Calculated properties

Task: estimate the DFT (r2SCAN) result for a Sc₂Ti₂N₃(112̄) slab in C2/m.
Answer: specific surface energy 1.46 J/m²

Task: estimate the r2SCAN+rVV10 result for Sc₂RuAl₃ in P6₃/mmc.
Answer: bulk modulus K 121 GPa